Computed values

When the point defect Pd_Hf in m-hafnium(IV) oxide (total magnetization (μB): 1 for q = -1, 0 for q = -2, metastable minimum for q = -2) is calculated with DFT-r2SCAN (remark: a lower electronic state was found; the host also self-traps holes; such values missed their lab check), the emission FWHM at 0 K for hole capture in charge state -2 is 0.49 eV. We ran DFT-r2SCAN on the point defect Nᵢ in elemental silicon (Si) (total magnetization (μB): 1 for q = 0, 0 for q = -1, metastable minimum for q = -1) (remark: one charge would lose its carrier to a band; such values missed their lab check) and found that its emission FWHM at 0 K for hole capture in charge state -1 is 0.13 eV. When the point defect Ag_Si in 4H-carborundum (P6₃mc, #186) (Si_h site, net magnetic moment 3 μB when the charge is 0 and 2 μB when it is -1) is calculated with DFT-HSE06 (remark: the spin is unsure; such values missed their lab check), the spectral width of the emission at T = 0 K (e⁻ capture, initial q = 0) is 0.33 eV and the emission FWHM at 0 K for hole capture in charge state -1 is 0.33 eV. We ran DD-r2SCAN on C on O's site next to interstitial H in α-quartz SiO2 (P3221) (net spin 1 μB at charge 0 and 0 μB at charge -1) (remark: such values missed their lab check) and found that its spectral width of the emission at T = 0 K (e⁻ capture, initial q = 0) is 0.68 eV and its emission FWHM at 0 K for hole capture in charge state -1 is 0.70 eV.